Simulation summary

Cs3Y3HfS8 (R-3m)
functional: HSE
theoretical bandgap: 2.80 eV

rubidium palladium oxide Rb3Pd2O4 (Cmcm)
functional: r²SCAN
nearest-neighbour bond length d(Pd–O): 2.00 Å
nearest-neighbour bond length d(Rb–O): 2.76 Å

P2Se7 (P-1)
functional: HSE
theoretical bandgap: 1.72 eV

GaBi2 intermetallic (P6/mmm)
functional: r²SCAN+rVV10
orbital-resolved DOS at EF for Ga 4s (eV⁻¹ per Ga atom): 0.057
orbital-resolved DOS at EF for Ga 4p (eV⁻¹ per Ga atom): 0.39
orbital-resolved DOS at EF for Bi 6s (eV⁻¹ per Bi atom): 0.046
orbital-resolved DOS at EF for Bi 6p (eV⁻¹ per Bi atom): 0.41